Simulation summary

| Compound | Symmetry | System | Theory | Remark | Result |
|---|---|---|---|---|---|
| the Ti adatom on Si-terminated C49 TiSi2(021) | - | ideal cut | PBEsol | not checked against measurements; uses lower magnetic states in which it wasn't relaxed; another, rearranged cut of this plane is lower; this ideal face wouldn't be stable in equilibrium | effective formation energy E_f,eff at T = 300 °C, referenced to the stoichiometric bulk 1.32 eV |
| Si adatom on the Nb/Si-terminated C40-NbSi₂(112̄0) surface | - | bulk-truncated surface, most stable termination | PBEsol | not checked against measurements; this ideal face wouldn't be stable in equilibrium | effective formation energy E_f,eff at T = 300 °C, referenced to the stoichiometric bulk -0.32 eV |
| AlRu | Pm3̄m, No. 221 | V_Ru center | RPBE | the same calculation in r2SCAN missed its lab check on diffusion in compounds; uses lower magnetic states in which it wasn't relaxed | effective E_f of the defect in stoichiometric material at 300 °C 1.40 eV |
| adatom of lutetium on the L12 Al₃Lu(111) surface terminated by both aluminum and lutetium | - | without surface reconstruction | PBEsol | not checked against measurements; this ideal face wouldn't be stable in equilibrium | effective formation energy E_f,eff at T = 300 °C, referenced to the stoichiometric bulk 1.40 eV |
| Al₃Ru₂ | I4/mmm, No. 139 | Alᵢ center | r2SCAN | not checked against measurements; uses lower magnetic states in which it wasn't relaxed | effective E_f of the defect in stoichiometric material at 300 °C 5.29 eV |
| adsorbed Ca atom on the Ca termination of C15 Al₂Ca(100) | - | bulk-truncated surface, most stable termination | r2SCAN | not checked against measurements; uses lower magnetic states in which it wasn't relaxed; this ideal face wouldn't be stable in equilibrium | effective formation energy E_f,eff at T = 300 °C, referenced to the stoichiometric bulk 0.75 eV |
| surface Ti vacancy on Si/Ti-terminated TiSi(010) (FeB structure) | - | without surface reconstruction | RPBE | not checked against measurements; uses lower magnetic states in which it wasn't relaxed; this ideal face wouldn't be stable in equilibrium | effective formation energy E_f,eff at T = 300 °C, referenced to the stoichiometric bulk 0.42 eV |
| Al₂Cu | I4/mcm, No. 140 | V_Al center | RPBE | the same calculation in r2SCAN missed its lab check on diffusion in compounds | effective E_f of the defect in stoichiometric material at 300 °C 1.14 eV |
| ZrAl₃ | I4/mmm, No. 139 | Alᵢ center, D0₂₃ structure | PBEsol | not checked against measurements | effective E_f of the defect in stoichiometric material at 300 °C 2.36 eV |